DFT results

Q: What does HSE06 give for a thin film exposing the (001) face of CaO2 (about 14 Å thick)?
A: The calculated band gap is 3.98 eV.

Task: estimate the HSE06 result for GaAlIn8P6Sb4 (C2).
Answer: calculated band gap 0.59 eV

Task: estimate the HSE06 result for the (10-10) surface plane of Sc2SiTe (R-3m) (3.4 Å film).
Answer: calculated band gap 0.00 eV

Q: What does HSE06 give for the (010) surface of Pd5Sn (C2/m) (8.0 Å film)?
A: The calculated band gap is 0.00 eV.